Simulation summary

According to r2SCAN, Pb replacing Si (PbSi) in A15 Nb3Si (1 in 16) has a density of states within about 0.4 eV of the Fermi level of 0.991 states/eV per atom.
At the r2SCAN level, a neutral Bi-on-Te antisite defect (BiTe) (3-fold site) in a sheet of Bi2Sb2Se3Te3 (20-atom cell, from the pure elements) (remark: doubtful: the cells may differ in a second way, such as a distortion that only some of them made, so their differences needn't come from the stated change) shows a formation energy of 1.0 eV.
According to r2SCAN, a neutral S self-interstitial (S_i) in hexagonal ordered InSe0.5S0.5 in P63mc, hexagonal (48-atom cell, from the pure elements) (remark: doubtful: it includes the strain energy of another functional's geometry) has a formation energy of 1.8 eV.
According to SOGGA11, orthorhombic CoNi4Al3 in Cmmm, orthorhombic (remark: doubtful: it includes the strain energy of another functional's geometry) has an energy of mixing from Co5Al3 and Ni5Al3 in the Cmmm structure of 19.31 meV/atom.
At the PBEsol level, Ga replacing Sn (GaSn) in Heusler MnPd2Sn (1 in 8) shows a density of states within about 0.4 eV of the Fermi level of 0.479 states/eV per atom, a spin polarisation near the Fermi level of -21.24 %, a net spin moment of the cell of 32.73 μB and a largest spin moment on one atom of 3.979 μB.
According to r2SCAN+D3(BJ)-ATM, a neutral N vacancy defect (VN) (site 1 of 6) in orthorhombic ordered Ga0.125Al0.875N in Amm2, orthorhombic (48-atom cell) has a net spin moment of the cell of 1 μB and a largest spin moment on one atom of 0.089 μB.
According to LDA (VWN), YRh2Sn in I4/mmm has a density of states within about 0.4 eV of the Fermi level of 0.490 states/eV per atom.
At the PBEsol level, a neutral Ru-on-U antisite in U3Ru2NiAl3 in P31m (27-atom cell) shows a density of states within about 0.4 eV of the Fermi level of 1.430 states/eV per atom, a spin polarisation near the Fermi level of 30.54 %, a net spin moment of the cell of 9.447 μB and a largest spin moment on one atom of 1.743 μB.
At the r2SCAN level, orthorhombic Ti6V6Mn2Cu in Fmmm, orthorhombic shows a calculated band gap of 0.0 eV.
According to SCAN+rVV10, a neutral Hg-on-Te antisite defect (HgTe) in tetragonal KNaHgTe2 in I-4m2, tetragonal (25-atom cell, from the pure elements) (remark: doubtful: it includes the strain energy of another functional's geometry) has a formation energy of 0.9 eV.
According to optPBE-vdW, a thin (110)-oriented layer of LaCu2SnSb (about 9 Å thick ({100} on the underlying tetragonal axes), with Au for the outermost Cu) has a calculated band gap of 0.0 eV.
According to PBEsol, an atomically thin sheet of AlGeTe3 has a density of states within about 0.4 eV of the Fermi level of 0.383 states/eV per atom.
At the r2SCAN level, a (110)-oriented surface of tetragonal WCo5Al4 in P4/mmm, tetragonal (5.9 Å film) shows a calculated band gap of 0.0 eV.
At the HSE06 level, a (110)-oriented surface of tetragonal Nb4Mn5Al in P4/mmm, tetragonal (8.6 Å film) (remark: doubtful) shows a work function of 4.4 eV.
At the MS-B86bl level, a neutral Sb vacancy defect (VSb) (site 1 of 2) in monoclinic ordered InAs0.2Sb0.8 in Cm, monoclinic (30-atom cell, from the pure elements) (remark: doubtful: it includes the strain energy of another functional's geometry) shows a formation energy of 2.2 eV.
According to r2SCAN, a neutral Mg vacancy defect (VMg) (site 1 of 2) in rhombohedral Mg2Cd2Zn3O7 in R3m, rhombohedral (42-atom cell) has a mean outward shift of the defect site's first shell of neighbours of 0.378 Å and a largest shift of a host atom of 0.401 Å.